Formula, Space group, Case, Theory, Remark, Result
an adlayer of C2H4 on Si-terminated IrSi(011) (axes b < a < c), -, 1.57 nm² cell, RPBE//rev-vdW-DF2, "not checked against measurements; a forced packing, past saturation; lies above a mixture of thinner and denser layers in rev-vdW-DF2", "mean adsorption energy (per adsorbate, negative for favorable adsorption) at a surface density of 5.7 nm⁻² -0.17 eV"
the intermediate in the aqueous cleavage of the Si-O bond of Si(OH)3-OSiH3 (a cluster model of SiO2) by acid hydrolysis with H3O⁺, -, "3 further explicit waters, etchant at 1 mol/L, associative path; at this point: adduct", ωB97M-V/SMD//B3LYP-D4, -, Si-O WBO (bond to leaving group) 0.42; intrinsic atomic orbital (IAO) charge on the Si center 1.89 e; IAO atomic charge on the departing O atom -0.85 e
clean surface of InGaZnO4 in the amorphous phase, -, "surface Ga atom (bonded to 3 O, and to F of the adsorbate; 1.7 Å below the adsorbate-free surface's top heavy atom; one of 2 alike) beside reacted NF3 (split into NO (with O from the slab, on O), F (on In and Zn) and 2 × F (on Ga)), at a coverage of 0.86/nm²", r2SCAN on r2SCAN+rVV10 geometries, "one small patch, and a learned potential made the glass; other products may be lower", "initial-state Bader charge of Ga (no core hole) 1.91 e; Bader charge on Ga in the core-hole state, including the charge of the hole 2.31 e; difference between the highest and lowest initial-state Ga 2p3/2 shifts of like atoms 0.31 eV"
dissociation of adsorbed Ta(HF)(NH)F to adsorbed Ta(NH)F and HF on N-terminated ε-TaN(10-11), -, -, rev-vdW-DF2, this method missed its lab check; freeing the products takes more than this barrier; a reactant or product has no intact minimum, energy barrier for the surface reaction from the adsorbed initial state 0.37 eV
bare NiSi(010) slab cut from the Pnma cell with b as its shortest edge, -, "HfCl4 adsorbed on a full inhibitor layer of butanethiol (bound by BuSH → C4H9S* + H*; 4.4 per nm²), less one molecule per cell,, slab cell with a surface area of 1.13 nm²", r2SCAN+rVV10, the reference layer relaxed to a lower form; the slab has a lower form, nearest-neighbour distance from the molecule's Cl to surface Ni 2.42 angstrom; nearest-neighbour distance from the molecule's Hf to inhibitor H 2.07 angstrom; nearest-neighbour distance from the molecule's Hf to inhibitor S 2.74 angstrom; vertical distance of the precursor's Hf above the undisturbed layer's highest heavy atom -1.9 angstrom; net QTAIM (Bader) charge of the adsorbed species -0.17 e
amorphous In-Ga-O with In:Ga = 1:1, -, "O atom (bonded to 1 In and 2 Ga; 3.44 Å from the defect) at interstitial H (charge -1; as a hydroxyl; nearest metals Ga at 2.5 Å, In at 2.7 Å, Ga at 2.8 Å, In at 3.1 Å and Ga at 3.3 Å)", DFT (r2SCAN), "not checked against measurements; a learned potential made the glass; it may ionize in a larger cell; metals trap two of the electrons, and in HSE06 such forms are almost never as stable as charge +1; includes a lasting rearrangement of the glass; without the cell's charged background, about 0.2 eV higher per unit of positive charge; with the core hole its sign may differ", O 1s XPS binding energy shift (initial-state approximation) referenced to the mean of all O sites in the defect-free film -0.22 eV; defect-induced initial-state shift in the O 1s binding energy of the same atom -0.65 eV
"tricarbonyl(2,3-dimethylbutadiene)ruthenium adsorbed on Mo(110), with half a layer of O in threefold hollows (2×1)", -, "coverage 0.89 per nm², reacted: split into RuC8H10O2 (on Mo and O) and CO (on Mo), 1 Ru-C bond opened", r2SCAN+rVV10, not checked against measurements; other products may be lower, "adsorption energy with surface reaction, referenced to the gas-phase molecule (exothermic negative) -2.00 eV"
bare tungsten(110), -, "MoOCl4 adsorbed on a full inhibitor layer of butanethiol (bound by BuSH → C4H9* + S* + ½ H2; 2.7 per nm²), cell footprint 1.48 nm², gas pressure set to 10 Pa", transition-state theory on optB88-vdW//r2SCAN+rVV10, "not checked against measurements; the inhibitors move aside, over an unknown barrier; with estimated vibrations", "log10(θ) at adsorption-desorption equilibrium for the intact molecule, 400 °C, reactions ignored 0.0"
reaction NiO(Cp)* → Ni(Cp)* + O* on Ni(111), -, -, rev-vdW-DF2, this method missed its lab check, energy barrier for the surface reaction from the adsorbed initial state 0.30 eV
TS2 for NH3-assisted Si–O hydrolysis of SiF3-OSiH3 (SiO2 cluster model) in water, -, "3 further explicit waters, etchant at 1 mol/L, associative path; at this point: 2 H transfers", ωB97M-V/SMD//B3LYP-D4, -, Si-O WBO (bond to leaving group) 0.69; intrinsic atomic orbital (IAO) charge on the Si center 2.02 e; IAO atomic charge on the departing O atom -1.03 e
CH2* → CH* + H* on Ir(111) precovered with 7.8 × 10¹⁴ CH cm⁻², -, lateral cell area: 1.03 nm², rev-vdW-DF2, -, "C-H bond length in the transition state (breaking bond) 1.41 angstrom; ν‡ (magnitude of the imaginary frequency, fixed slab) 542 cm-1; Bader charge on the adsorbate in the transition state (net) -0.27 e; ZPE correction to the forward barrier -0.13 eV"
Ru(cyclo[CH2CHCHCHCHCH])(CO)3 adsorbed on Ru(0001) precovered with 10.1 O per nm², -, lateral cell area: 1.59 nm², r2SCAN+rVV10//rev-vdW-DF2, the same calculation in rev-vdW-DF2 missed its lab check on clean surfaces, formation energy w.r.t. Ru(s) + CH4(g) + H2O(g) + H2(g) 12.31 eV
gaseous BH2(OH2), -, name: aquadihydridoboron, ωB97M-V//ωB97X-D3(BJ), the neutral has a lower form, positive-ion energy change on relaxing from the neutral's geometry -1.14 eV
CH adsorbed on the Mo/N-terminated (001) surface of β-Mo2N, -, -, r2SCAN+rVV10//rev-vdW-DF2, the same calculation in rev-vdW-DF2 missed its lab check, reaction energy of formation from gaseous CH4 and gaseous H2 0.44 eV
zinc-blende GaP, F-43m, "O on P's site next to Zn on Ga's site, net spin 1 μB at charge -1 and 0 μB at charge -2", DFT (r2SCAN), one charge is never the lowest (negative U); the pair isn't bound at some charges; this method missed its lab check, (−/2−) CTL above the VBM 1.61 eV; (−/2−) CTL below the CBM 0.23 eV
SiClCH3* → CH3* + SiCl* on Si-terminated tetragonal WSi2(112), -, -, optB88-vdW//rev-vdW-DF2, the same calculation in rev-vdW-DF2 missed its lab check; the surface itself rearranges; a much lower path may exist, energy barrier for the surface reaction from the adsorbed initial state 1.37 eV
RuAl intermetallic, "Pm-3m, #221", "tensile axis ∥ [110], all other σ_ij = 0", DFT (r2SCAN), "run without spin, though a magnetic state lies lower at the highest stress; past the first instability in r2SCAN", elastic strain energy per atom under a tensile strain of 17.5% 283.6 meV per atom; elastic strain energy per atom under a tensile strain of 20% 353.7 meV per atom; elastic strain energy per atom under a tensile strain of 22.5% 426.6 meV per atom; elastic strain energy per atom under a tensile strain of 25% 500.9 meV per atom; elastic strain energy per atom under a tensile strain of 27.5% 575.4 meV per atom; elastic strain energy per atom under a tensile strain of 30% 649.3 meV per atom
m-HfO2, -, "defect pair of F substituting for O and an O-site vacancy, O sites: CN = 3 to Hf, d_avg = 2.08 Å, and CN = 3 to Hf, d_avg = 2.08 Å, M = 0 μB (q = +3), 1 μB (q = +2)", hybrid DFT (HSE06), the pair isn't bound at some charges; the host also self-traps holes; such values missed their lab check, "PL FWHM (0 K, hole capture, initial charge +2) 0.52 eV"
F-43m InAs host with thallium incorporated at 3.12% of the indium lattice positions (5.6×10²⁰ cm⁻³), -, "neutral dopants in a periodic supercell, undoped r2SCAN+rVV10 lattice parameters", DFT (r2SCAN), not checked against measurements, mean Δa/a_0 (free cell) 0.072 %; linear lattice dilation per unit dopant density 1.30 Å^3; theoretical band gap change due to dopant-induced lattice strain alone -0.012 eV
"NiSi2 growth by thermal ALD on silicon-terminated NiSi2(111) from nickel N,N'-dimethylacetamidinate, Ni(Me-amd)2, then SiCl4 and finally H2", -, "doses: 10 Pa for 2 s then 100 Pa for 10 s then 100 Pa for 10 s, with 5 s purges, Me-amd: N,N'-dimethylacetamidinate", a mean-field microkinetic model on RPBE//rev-vdW-DF2 (worse than guessing on published processes), "this model missed its lab check; growth from the precursor alone may be false; the precursor already loosens a ligand as it lands; the model has no sink for the precursor's carbon, so any that stays limits growth; saturation is unsure, as dense layers rebuild the surface; no growth of NiSi2, with solid C favoured; that may be false, as this functional puts deposition too far uphill; not yet steady", net growth per cycle (GPC) of Ni at 200 °C 0.0067 atoms/nm²; net growth per cycle (GPC) of Si at 200 °C 0.0058 atoms/nm²; net growth per cycle (GPC) of Ni at 300 °C 0.050 atoms/nm²; net growth per cycle (GPC) of Si at 300 °C 0.00 atoms/nm²
CH3I adsorbed on Si-terminated PtSi(011) (axes b < a < c), -, -, rev-vdW-DF2, -, shortest I–Si bond length between adsorbate and surface 2.83 angstrom; largest C-H bond length inside the adsorbate 1.10 angstrom; intra-adsorbate C–I bond length 2.16 angstrom
a-InGaZnO (In:Ga:Zn = 10:1:1), -, "O atom (bonded to 3 In and 1 Ga; 3.03 Å from the defect) at an O vacancy (charge 0; the missing O was bonded to 2 In and 1 Ga; nearest metals In at 1.7 Å, In at 1.8 Å, Ga at 2.2 Å, In at 3.6 Å and Zn at 3.8 Å)", HSE06 on r2SCAN geometries, such values missed their lab check; a learned potential made the glass; it may ionize in a larger cell, ¹⁷O quadrupolar coupling constant C_Q -2.32 MHz
amorphous Si3N4 with surface densities of 4.3 NH2 and 4.3 NH per nm², -, "(cyclopentadienyl)tris(dimethylamido)hafnium adsorbed on a full inhibitor layer of butanal (bound by butanal → C4H8O*; 0.9 per nm²), slab cell with a surface area of 1.16 nm²", transition-state theory on ωB97M-V//r2SCAN+rVV10, not checked against measurements; one patch of a glass that a learned potential made; the slab has a lower form; with estimated vibrations, molecular desorption activation energy from the local Arrhenius slope at 250 °C 1.26 eV; log10 of the rate coefficient for molecular desorption in s⁻¹ at 150 °C 4.1; log10 of the rate coefficient for molecular desorption in s⁻¹ at 250 °C 7.0; log10 of the rate coefficient for molecular desorption in s⁻¹ at 350 °C 8.9
the gas-phase dissociative electron attachment e⁻ + IrF6 → IrF5 + F⁻, -, -, ωB97M-V//ωB97X-D3(BJ), "not checked against measurements; includes a large, rough spin-orbit shift", reaction threshold energy from thermochemistry at 0 K -0.48 eV
transition state of the gas-phase protolysis CoCp2 + CH3OH → Co(CH3O)Cp + CpH, -, quartet path, ωB97X-D3(BJ), -, imag. freq. (abs. value) 939 cm-1; net Hirshfeld charge on the first reactant moiety 0.10 e; net spin population (α − β) on the first reactant moiety 2.90
amorphous In-Zn-O with In:Zn = 1:5, -, "In atom (neighbours O at 2.13, 2.15, 2.18, 2.18, 2.22 and 2.24 Å; nearest metal Zn at 2.97 Å; 2.58 Å from the defect) at interstitial H (charge 0; as H on metal; nearest metals Zn at 1.7 Å, Zn at 2.2 Å, Zn at 2.6 Å, In at 2.6 Å and Zn at 2.6 Å)", DFT (r2SCAN), a learned potential made the glass; this form is never the stable one in HSE06, atomic s spin population ρ_s in the PAW sphere -0.002 electrons; spin-up minus spin-down p occupancy of the atom's PAW sphere -0.003 electrons; local d spin magnetization in the PAW sphere -0.001 electrons
TiO2 (rutile) (401)[010] STGB, -, -, DFT (r2SCAN), "from thin grains and few k-points, so it can be tenths of an eV off; the two grains' band edges are offset, which narrows the gap; may depend on the cell's size; a lower structure may exist; the boundary is a wide layer", highest occupied level relative to the bulk valence band maximum -0.21 eV; lowest unoccupied level minus the bulk CBM 0.11 eV
bare copper(111), -, "reaction Ru(EtCp)2 → C14H17Ru* + H* (by C-H scission; Ru(EtCp)2 = bis(ethylcyclopentadienyl)ruthenium) at a full inhibitor layer of hexafluoroacetylacetone (enol) (bound by Hhfac → C5HO2F6* + ½ H2; 2.7 per nm²), cell footprint 1.48 nm², gas pressure set to 10 Pa", transition-state theory on r2SCAN+rVV10, "not checked against measurements; assumes that the H is carried off; the inhibitors move aside, over an unknown barrier; with estimated vibrations", "log10 of the net rate per site in s⁻¹ at 150 °C, ignoring competing reactions -8.7; log10 of the net rate per site in s⁻¹ at 250 °C, ignoring competing reactions -7.2; log10 of the net rate per site in s⁻¹ at 350 °C, ignoring competing reactions -6.1"
Cu2O(100) with 5.6 bridging OH per nm² (a model of copper's native oxide), -, "reaction O-[C6H11]* + HfCl4 → O-HfCl3* + [C6H11]Cl at a full inhibitor layer of 3-hexyne (bound by hexyne + H* → C6H11*; 2.8 per nm²), less one molecule per cell,, 1.43 nm² cell, gas at 10 Pa", transition-state theory on rev-vdW-DF2//r2SCAN+rVV10, "not checked against measurements; a higher saddle may lie on the way; a surface atom is drawn up, over an unknown barrier; an unconfirmed saddle; other bonds change too; with estimated vibrations", "log10 of the net rate per site in s⁻¹ at 150 °C, ignoring competing reactions -27.4; log10 of the net rate per site in s⁻¹ at 250 °C, ignoring competing reactions -22.2; log10 of the net rate per site in s⁻¹ at 350 °C, ignoring competing reactions -18.6"
P absorbed interstitially just under the Al-terminated (001) surface of CuAl2 (θ phase), -, "P in its lowest-energy position at 2.15–4.3 Å depth, 1.4 atoms nm⁻²", rev-vdW-DF2, "a whole plane shifted sideways, so it may depend on the slab's size; metastable, as a structure with a displaced host atom lies lower", Δr_max (host atoms) 1.40 angstrom; host-lattice strain energy 2.21 eV
gas-phase dissociative electron attachment e⁻ + HMe-amd → Me-amd + H⁻, -, "parent molecule: N,N'-dimethylacetamidine", ωB97M-V//ωB97X-D3(BJ), not checked against measurements, reaction threshold energy from thermochemistry at 0 K 3.27 eV
amorphous Ga-Zn oxide (Ga:Zn = 1:1), -, "Zn atom (bonded to 4 O; 3.47 Å from the defect) at interstitial H (charge -1; as a hydroxyl; nearest metals Ga at 2.3 Å, Zn at 2.5 Å, Zn at 2.8 Å, Zn at 2.9 Å and Zn at 3.0 Å)", HSE06 on r2SCAN geometries, "such values missed their lab check; a learned potential made the glass; metals trap two of the electrons, and in HSE06 such forms are almost never as stable as charge +1; includes a lasting rearrangement of the glass", C_Q (e²qQ/h) of ⁶⁷Zn -33.1 MHz